[PBEsol] PbB2SnO6 in R-3: lattice constant a = 4.979 Å, lattice constant c = 16.90 Å, density = 6.091 g/cm³, mean distance to the nearest neighbour = 1.566 Å
[PBEsol] orthorhombic ZnIn2Se4 (zinc indium selenide) in #39: lattice constant a = 8.035 Å, lattice constant b = 8.042 Å, lattice constant c = 11.48 Å, density = 5.471 g/cm³, mean distance to the nearest neighbour = 2.519 Å, shortest distance from Se to its first shell of neighbours = 2.445 Å [measured: ZnIn2Se4 (defect chalcopyrite, I-4): density = 5.44 g/cm³]
[r2SCAN+rVV10] orthorhombic Pb2BiNbO6 in #25: lattice constant a = 3.925 Å, lattice constant b = 7.927 Å, lattice constant c = 5.325 Å, density = 8.141 g/cm³, mean distance to the nearest neighbour = 2.080 Å, shortest distance from Pb to its first shell of neighbours = 2.316 Å
[PBE] In2GaAlO6 in P-6m2: lattice constant a = 3.327 Å, lattice constant c = 12.11 Å, density = 6.041 g/cm³, mean distance to the nearest neighbour = 1.984 Å, shortest distance from Ga to its first shell of neighbours = 1.921 Å, longest distance from Ga to its first shell of neighbours = 1.999 Å
[PBEsol] tetragonal Mn2As (dimanganese arsenide) in #129: lattice constant a = 3.547 Å, lattice constant c = 6.246 Å, density = 7.811 g/cm³, mean distance to the nearest neighbour = 2.405 Å, shortest distance from Mn to its first shell of neighbours = 2.399 Å, longest distance from Mn to its first shell of neighbours = 3.107 Å [measured: a = 3.785, c = 6.265 Å (C38)]
[PBE] orthorhombic LiSbO2 in #51, +2% equibiaxial strain in (001): lattice constant a = 4.299 Å, lattice constant b = 4.383 Å, lattice constant c = 6.170 Å, density = 4.590 g/cm³, mean distance to the nearest neighbour = 2.028 Å, shortest distance from Sb to its first shell of neighbours = 2.115 Å
[PBEsol] Pb2HfNbO6 in P4/mmm, +0.5% uniaxial strain along [001]: lattice constant a = 4.074 Å, lattice constant c = 8.210 Å, density = 9.529 g/cm³, mean distance to the nearest neighbour = 2.199 Å, shortest distance from O to its first shell of neighbours = 2.014 Å, longest distance from O to its first shell of neighbours = 2.091 Å
[r2SCAN] monoclinic ordered Hf0.5Ti0.5SnS4 in #12: lattice constant a = 12.48 Å, lattice constant b = 7.337 Å, lattice constant c = 7.141 Å, density = 4.388 g/cm³, mean distance to the nearest neighbour = 2.498 Å, β of the conventional cell = 123.5 °
[PBE] trigonal ordered In0.5Ga0.25Al0.25O in #162, -1% equibiaxial strain in (0001): lattice constant a = 5.122 Å, lattice constant c = 13.17 Å, density = 6.497 g/cm³, mean distance to the nearest neighbour = 2.039 Å, shortest distance from In to its first shell of neighbours = 2.289 Å, longest distance from In to its first shell of neighbours = 2.292 Å
[PBEsol] rhombohedral MgO (magnesium monoxide) in #166: lattice constant a = 2.965 Å, lattice constant c = 59.31 Å, density = 3.558 g/cm³, mean distance to the nearest neighbour = 2.105 Å, shortest distance from O to its first shell of neighbours = 2.098 Å, longest distance from O to its first shell of neighbours = 2.146 Å [measured: MgO (periclase, Fm-3m): density = 3.58 g/cm³ (298 K)]
[PBEsol] cubic KLaTiNbO6 in #216, uniaxially strained by -0.8% along [111]: lattice constant a = 7.885 Å, density = 5.620 g/cm³, mean distance to the nearest neighbour = 2.121 Å, shortest distance from O to its first shell of neighbours = 1.955 Å, longest distance from O to its first shell of neighbours = 1.986 Å, mean transverse strain = 0.256 %
[PBE+U] monoclinic KFeV2O7 in #13: lattice constant a = 8.308 Å, lattice constant b = 4.972 Å, lattice constant c = 7.010 Å, β of the conventional cell = 101.7 °
[r2SCAN] rhombohedral MgSiO3 (magnesium metasilicate) in #161: lattice constant a = 4.829 Å, lattice constant c = 12.42 Å, density = 3.987 g/cm³, mean distance to the nearest neighbour = 1.804 Å [measured: MgSiO3 (phase not stated): density = 3.19 g/cm³ (monoclinic)]
[PBE+U] triclinic Ca4Mn2Fe7O17 in #1: lattice constant a = 6.097 Å, lattice constant b = 6.104 Å, lattice constant c = 11.51 Å
[PBEsol] rock-salt VO in Fm-3m: lattice constant a = 4.127 Å, density = 6.323 g/cm³, mean distance to the nearest neighbour = 2.064 Å [measured: a = 4.08 Å, density = 5.76 g/cm³ (288 to 298 K)]
[PBEsol] InAlPSb in Pmm2, at 1.5 GPa: lattice constant a = 5.214 Å, lattice constant b = 5.196 Å, lattice constant c = 3.126 Å, density = 5.774 g/cm³, mean distance to the nearest neighbour = 2.683 Å, shortest distance from In to its first shell of neighbours = 2.655 Å